CrB-type ZrSi | GGA-PBEsol (remark: without LO-TO splitting) | maximum zone-center phonon frequency (no LO-TO splitting) 406 1/cm